Computed values

r²SCAN run on L12 Pt₃In, Bi_Pt center, 16.7% Bi substitution finished: ⟨dNN⟩ (dopant site, 12-fold coordination) = 2.960 Å, ΔV/V (per-atom volumes) = 10.41 %